Formula, Symmetry, System, Functional, Remark, ¹⁷⁷Hf Fermi contact hyperfine interaction [MHz], Axial part (A∥ − A_iso)/2 of the ¹⁷⁷Hf hyperfine tensor [MHz]
InGaZnO4, P2/m, "Hf on In's site next to interstitial O, Ga and Zn ordered in rows, charge 0, spin 1/2, on the In site with 6 O at a mean 2.19 Å, about Cs symmetry, nucleus: Hf with 7 O at 2.08 to 2.19 Å, part of the defect, 2.08 Å from the atom with the most spin", DD-PBE0 on HSE06 geometries, this charge is never the stable one; the isotropic part lacks core polarization, -28.8, -0.94